## Pb3ZrTi2O9 in No. 25, +1% biaxial strain in the (001) plane, other dimensions held
LDA results
calculated band gap: 2.0 eV

## Na2PbO2 in P212121
HSE06@PBE results
calculated band gap: 3.2 eV

## MgCd2SnO4 in P3m1, on the lattice of MgCd2ZnO4
PBE results
calculated band gap: 0.0 eV

## CaCl2 in No. 225, +3% biaxial strain in the (001) plane, other dimensions held
GW (G0W0@PBE) results
calculated band gap: 7.5 eV
expt.: unstrained CaCl2 (Pnnm): band gap = 10.5 eV (single crystal, XPS and quantum yield)